Calculated properties

## thermal ALD of RuSi on Ru/Si-terminated CsCl-type RuSi(110) from RuCp2, then Si3H8, doses: 10 Pa for 2 s then 100 Pa for 10 s, with 5 s purges
a mean-field microkinetic model on rev-vdW-DF2 (worse than guessing on published processes) results
remark: this model missed its lab check; growth from the precursor alone may be false; the model has no sink for the precursor's carbon, so any that stays limits growth; no growth of RuSi, with solid C favoured; that may be false, as this functional puts deposition too far uphill; not yet steady
net Si growth per cycle at 300 °C: 0.0057 atoms/nm²